O-site H (H_O) in a low-density amorphous InGaZnO4 model (4.75 g/cm³), q = 0, d(H–In) = 1.86 Å, 2.02 Å, d_min(H···O) = 2.77 Å by r²SCAN (remark: a learned potential made the glass) => Bader charge of H -0.46 e